First-principles data

## ZrTiSn2S4Se4 [P-1]
optB88-vdW results
remark: doubtful: it includes the strain energy of another functional's geometry
alloy formation enthalpy from the C2/m parent compounds ZrSnS2Se2 and TiSnS2Se2: 2.589 meV per atom